Calculated properties

TaNiGa in F-43m, +2% biaxial strain in the (001) plane / HSE06 hybrid DFT / computed minimum vertical band gap 0.297 eV / strain energy 12.36 meV atom⁻¹ / half-trace of the in-plane stress tensor (compression negative) 6.269 GPa
TiAuGa in F-43m, (001) plane strained biaxially by -1.2% / TASK / computed minimum vertical band gap 1.323 eV
ordered In$_{0.6}$Ga$_{0.2}$Al$_{0.2}$As in R3m / SOGGA11-X / computed minimum vertical band gap 2.223 eV
HfZrS4 in P2/m / TASK / computed minimum vertical band gap 1.862 eV
Ca$_{2}$SnTe$_{3}$ in Immm, under uniaxial strain of -1% in the [010] direction / HISS+SOC / computed minimum vertical band gap 1.613 eV
C in Fd-3m, +2.4% uniaxial strain along [111], other dimensions held / TPSS / computed minimum vertical band gap 5.256 eV [expt.: unstrained C (diamond, Fd-3m): smallest direct gap 7.3 eV (298 K)]
SrTe2 in C2/c / B3PW91 / computed minimum vertical band gap 1.303 eV
RbPbTlBr6 in P312, +1.5% biaxial strain in the (11-20) plane, other dimensions held / DD-r²SCANH / computed minimum vertical band gap 3.653 eV